{"compound": "WCo2Al", "space_group": "Fm-3m", "method": "DFT (PBEsol)", "enthalpy of formation [eV per atom]": -0.19}
{"compound": "zirconium nickel silicide (ZrNi2Si2)", "space_group": "I4/mmm", "system": "+2.25% [100]/[001] shear strain", "method": "mBEEF", "DOS within ~0.2 eV of E_F [states/eV per atom]": 0.533}